DFT results

crystal & symmetry & method & remark & compression modulus [GPa] \\
\hline
Sr2PAt & R-3m & r²SCAN & - & 30 \\
Al2In4N4SbP & Cm & GGA-PBEsol & - & 105 \\
Y2GaSn2 & C2/m & r²SCAN & - & 67 \\
HfTi2Mo9 & Immm & PET-MAD-S 1.6 (machine-learned potential) & - & 180 \\
BiSb5Te8 & Immm & MACE-MPA-0 (machine-learned potential) & - & 31 \\
Ga4B2N4AsP & Cm & r²SCAN & - & 173 \\
NbCo5 & Cmmm & GGA-PBEsol & - & 237 \\
In6AlP7 & R3m & GGA-PBEsol & - & 69 \\
Mn2Rh3Ge & Cmmm & PET-OMat-S (machine-learned potential) & - & 167 \\
Co2Pd2Ni5 & C2/m & GGA-PBEsol & - & 221 \\
Hf4GaAsN2 & P-6m2 & PET-OMAD-S (machine-learned potential) & - & 160 \\
HfMoN & P4/nmm & r²SCAN & - & 268 \\
HfZr5FeAs2 & Amm2 & PET-OMat-S (machine-learned potential) & - & 119 \\
Au6Zn8Ga & R-3 & GGA-PBEsol & - & 115 \\
AuBiAs & P2_13 & PET-MAD-S 1.6 (machine-learned potential) & - & 76 \\
Cs2K2TeSe & Imma & r²SCAN & - & 14 \\
PtNiF2 & R-3m & PET-OMat-S (machine-learned potential) & - & 34 \\
LiUFe4P4 & Cmmm & GGA-PBEsol & - & 189 \\
ScAlN2 & P-4m2 & r²SCAN & - & 174 \\
HfZr4N & P-1 & GGA-PBEsol & doubtful: it relaxed to a cell whose proportions differ from the given one's by over 8% & 123 \\
Ca2Zn7Cu5Ge4 & Fmm2 & GGA-PBEsol & - & 84 \\
Y4HfTiIr2Si4 & I-42m & SevenNet-0 (machine-learned potential) & - & 108 \\
YNiAl5 & P4/mmm & HSE & - & 96 \\
Ti2Pd2InBi & I-42d & GGA-PBEsol & - & 121 \\
PbSbO2Cl & Cmcm & MACE-MPA-0 (machine-learned potential) & - & 52 \\
MgZrNi2Bi2 & I-42d & GGA-PBEsol & - & 99 \\
CaGa2As2O7 & R32 & HISS & - & 73 \\
HfZr2O & C2/c & MACE-MPA-0 (machine-learned potential) & - & 147 \\
BaCaAu2 & Fm-3m & DFT-LDA & - & 57 \\
In3Ga4PAs6 & Cm & GGA-PBEsol & - & 63 \\
W2MoCo3 & Pmm2 & GGA-PBEsol & - & 291 \\
BaAuIn2Ge & I4mm & DFT-LDA & - & 65 \\